DFT results

Task: estimate the DFT-r2SCAN result for Ni4ZnSb in C2/m.
Answer: optical absorption per unit volume of a small spherical particle in water between 400 and 700 nm 24 μm²/μm³ and optical absorption per unit volume of a small spherical particle in water between 700 and 1350 nm 6.1 μm²/μm³

Q: What does DFT-r2SCAN give for BaLa₂Ag₃ in P4/mmm, No. 123?
A: The optical absorption per unit volume of a small spherical particle in water between 400 and 700 nm is 27 μm²/μm³ and the optical absorption per unit volume of a small spherical particle in water between 700 and 1350 nm is 10 μm²/μm³.

Q: What does DFT-r2SCAN give for Y₂PdCuGa₄ in Amm2, No. 38?
A: The optical absorption per unit volume of a small spherical particle in water between 400 and 700 nm is 15 μm²/μm³ and the optical absorption per unit volume of a small spherical particle in water between 700 and 1350 nm is 4.5 μm²/μm³.

Q: What does r²SCAN+rVV10 give for Sb3As in Pmm2?
A: The optical absorption per unit volume of a small spherical particle in water between 400 and 700 nm is 7.0 μm²/μm³ and the optical absorption per unit volume of a small spherical particle in water between 700 and 1350 nm is 1.9 μm²/μm³.